First-principles data

We ran DFT (r2SCAN) on a (11-20) film of Cs3Rb3Bi2 (about 10 Å thick, with Na for the outermost Cs) and found that its ionization energy is 2.20 eV. When ordered In$_{0.25}$Al$_{0.75}$P$_{0.75}$Sb$_{0.25}$ (11-20) (R3m, no. 160) (4.1 Å thick film) is calculated with r2SCAN+D3(BJ), the ionization energy is 5.85 eV. When AlAs$_2$Ga$_5$P$_4$ (010) (Cm, no. 8) (17.5 Å thick film) is calculated with DFT (LDA), the ionization energy is 5.42 eV. We ran mTASK on a 2D slab of ordered MoS$_{0.5}$Te$_{1.5}$ (Pmn2$_1$, no. 31) (1-layer) (remark: doubtful) and found that its ionization energy is 4.54 eV. We ran HISS+SOC on BrF$_6$K (11-20) (R-3m, no. 166) (11.5 Å thick film) and found that its ionization energy is 9.43 eV. When O2Sn (P42/mnm) is measured, the ionisation energy is 8.6 eV. When a (101) slab of cassiterite (O$_2$Sn) (5.3 Å thick film) is calculated with TASK, the ionization energy is 7.48 eV. When As$_3$Ga$_4$In$_2$Sb$_3$ (10-10) (P31m, no. 157) (12.7 Å thick film) is calculated with HISS+SOC, the ionization energy is 5.08 eV. When a 2D slab of NpO$_5$Se is calculated with hybrid DFT (HSE06) (remark: doubtful: the cell isn't fully relaxed), the ionization energy is 8.00 eV. When Pb$_6$Se$_5$Te (010) (C2/m, no. 12) (13.1 Å thick film) is calculated with revTPSS, the ionization energy is 4.67 eV. We ran MGGAC on LiO$_3$Sb (11-20) (R-3c, no. 167) (10.4 Å thick film) and found that its ionization energy is 7.99 eV. When Pb$_5$Se$_7$Sn$_2$ (001) (C2/m, no. 12) (9.5 Å thick film) is calculated with hybrid DFT (HSE06), the ionization energy is 4.80 eV. We ran HISS+SOC on a sheet of TeAsI (P21/m) (3 layers) and found that its ionization energy is 5.88 eV.